WTiV<sub>2</sub>O<sub>8</sub> (Pm), +1.8% shear deformation between [010] and [001] by RPBE → net magnetization 0.27 μB/atom
RuPdGe (P4/nmm), +1.5% biaxial strain in the (001) plane by DFT-PBE → net magnetization 0.14 μB/atom
Co<sub>2</sub>FeCd (Fm-3m), in the Co<sub>2</sub>FeAl lattice by DFT-r2SCAN → net magnetization 1.39 μB/atom
Mn<sub>2</sub>CoCuSb<sub>2</sub> (P-4m2), (100) biaxial strain, ε = +1.5% by DFT-PBEsol → net magnetization 1.33 μB/atom
BiVO<sub>4</sub> (P-4m2), in the BiNbO<sub>4</sub> lattice by LAK → net magnetization 0.00 μB/atom
Mg<sub>6</sub>VO<sub>8</sub> (I4/mmm) by DFT-r2SCAN → net magnetization 0.07 μB/atom
CrSiTe3, sheet, +3% biaxial strain in its plane by DFT-PBE → net magnetization 0.60 μB/atom
MnNiCl<sub>2</sub>I<sub>2</sub> (Cm), +2.4% strain along the [001] axis, no transverse cell relaxation by rev-vdW-DF2 → net magnetization 1.16 μB/atom
Mn<sub>2</sub>Au (I4/mmm) by DFT-PBEsol (remark: not the ground state) → net magnetization 2.30 μB/atom
Co<sub>5</sub>Pd (P-3m1), uniaxial [1-100] strain of -2.4% by DFT-PBEsol → net magnetization 1.40 μB/atom
CrTi3ZrN5 (I4mm) by DFT-HSE06 → net magnetization 0.22 μB/atom
Sr<sub>2</sub>RuNbO<sub>6</sub> (C2/m), (001) biaxial strain, ε = -1.6% by DFT-PBEsol → net magnetization 0.10 μB/atom